Computed values

single Fe atom on freestanding monolayer h-BN with a divacancy, where the atom settles on the sheet
functional: r2SCAN+rVV10
Fe Bader charge: 1.02 e
local magnetic moment on the Fe atom from Hirshfeld partitioning: 3.47 Bohr magnetons
total spin magnetic moment: 4 Bohr magnetons
shortest Fe–N distance d_min: 1.89 Å
shortest Fe–B distance d_min: 2.13 Å

Ir (Fm-3m), Fe on Ir's site at the top of the slip by 1/6[11-2] on (111)
functional: r²SCAN
iron Bader net charge at the nearest site to the fault plane: 0.87 e
dNN(Fe), site closest to fault plane: 2.647 Å
net atomic charge of Fe from Bader analysis, far from the fault: 0.89 e
nearest-neighbor distance of Fe far from the fault: 2.7 Å
relaxation volume at a bulk-like site far from the fault plane: -1.5 Å³

single Fe atom on S-deficient freestanding monolayer 1T-SnS2, one S atom removed from the top surface, adsorbed from above
functional: r2SCAN+rVV10
Fe Bader charge: 0.62 e
local magnetic moment on the Fe atom from Hirshfeld partitioning: 2.59 Bohr magnetons
total spin magnetic moment: 2 Bohr magnetons
shortest Fe–S distance d_min: 2.21 Å
shortest Fe–Sn distance d_min: 2.52 Å

titanium disilicide (Fddd, no. 70), Fe substituting for Ti
functional: r²SCAN
net Bader charge of iron: 0.11 e
local magnetic moment on Fe: 1.97 Bohr magnetons
relaxation volume ΔV_rel: -6.5 Å³
closest Fe-Si contact: 2.49 Å
closest Fe-Ti contact: 3.20 Å

single Fe atom on free-standing monolayer 1H-WS2 with a V_WS3 vacancy complex (one W and three neighbouring S, cut from the upper face), adsorbed from above
functional: r2SCAN+rVV10
Fe Bader charge: 0.68 e
local magnetic moment on the Fe atom from Hirshfeld partitioning: 2.70 Bohr magnetons
total spin magnetic moment: 2 Bohr magnetons
shortest Fe–S distance d_min: 2.22 Å
shortest Fe–W distance d_min: 3.01 Å

copper (Fm-3m, no. 225), Fe replacing Cu at the coherent twin interface with (111) twin plane
functional: r²SCAN
remark: an electronic state is unsure
iron Bader net charge at the nearest site to the fault plane: 0.43 e
dNN(Fe), site closest to fault plane: 2.532 Å
net atomic charge of Fe from Bader analysis, far from the fault: 0.43 e
nearest-neighbor distance of Fe far from the fault: 2.537 Å
relaxation volume at a bulk-like site far from the fault plane: 1.4 Å³